Crystal & Space group & Method & Remark & Highest Γ-point phonon frequency [cm⁻¹] \\
\hline
CoRuSi$_{4}$ & P4/mmm, tetragonal & SevenNet-0 (machine-learned potential) & without LO-TO splitting & 344 \\
CaMoO2S & P4/mmm & MACE-MPA-0 (machine-learned potential) & without LO-TO splitting & 443 \\
rock-salt TiC & Fm-3m & DFT (LDA) & without LO-TO splitting & 553 \\
CrIr$_{3}$ & Pm$\bar{3}$m, cubic & DFT-PBE & without LO-TO splitting & 174 \\